r2SCAN predicts that an In atom (bonded to 6 O; 2.88 Å from the defect) at an O vacancy (charge +2; the missing O was bonded to 2 In and 2 Ga; nearest metals Ga at 1.7 Å, Ga at 2.2 Å, In at 2.5 Å, In at 2.9 Å and Ga at 3.1 Å) in indium gallium oxide (amorphous, 1 In per 5 Ga) (remark: such values missed their lab check, which had only other elements; a learned potential made the glass; includes a lasting rearrangement of the glass) has a ¹¹⁵In NMR quadrupolar coupling parameter C_Q of -132 MHz and an asymmetry parameter η of the electric field gradient tensor of 0.49.
DD-PBE0 on HSE06 geometries gives the point defect Nb_Si in β-Si3N4 (charge -1, spin 1, about Cs symmetry, nucleus: Si with 4 N at 1.66 to 1.76 Å, 3.03 Å from the atom with the most spin, mean of 2 alike) (remark: the isotropic part lacks core polarization) a ²⁹Si isotropic hyperfine coupling constant of -15.1 MHz and an anisotropic ²⁹Si hyperfine constant b (A∥ = a + 2b) of -0.87 MHz.
PW6B95-D3(BJ)//ωB97X-D3(BJ) predicts that the gas-phase ligand exchange Ni(acac)2 + Si2H6 → NiH(acac) + CH3C(O)CHC(CH3)OSiH2SiH3 (acac: acetylacetonate) (remark: not checked against measurements; a ground state's spin is unsure) has an enthalpy change from reactants to products at 298 K of 136.0 kJ/mol.
RPBE//rev-vdW-DF2 predicts that the reaction CH3N(CH3)CH2CHN(CH3)CH3* → CH3N(CH3)CH2CH* + N(CH3)2* on Al-terminated NiAl(100) (remark: not checked against measurements) has a reaction energy E_rxn, non-interacting separate adsorbates of -1.55 eV.